{"formula": "orthorhombic lanthanum cuprate", "xc": "r²SCAN", "D_calc [g/cm³]": 7.06, "energy above the convex hull of competing phases [meV per atom]": 25, "cohesive energy per atom [eV per atom]": 6.15, "experimental value": "density = 7.03 g/cm³ (single crystal, annealed in N2)"}
{"formula": "Gd2Se2Te", "sg": "Immm", "xc": "r²SCAN+rVV10", "D_calc [g/cm³]": 6.10, "energy above the convex hull of competing phases [meV per atom]": 32, "cohesive energy per atom [eV per atom]": 5.26}
{"formula": "LuPd2Si", "sg": "Pnma", "xc": "PBE", "D_calc [g/cm³]": 10.02, "energy above the convex hull of competing phases [meV per atom]": -54, "cohesive energy per atom [eV per atom]": 5.00, "density of states at the Fermi energy [per eV per atom]": 0.34}
{"formula": "Fe3Li3O10Zn4", "sg": "Pm", "xc": "r²SCAN+U", "D_calc [g/cm³]": 4.46, "energy above the convex hull of competing phases [meV per atom]": 28}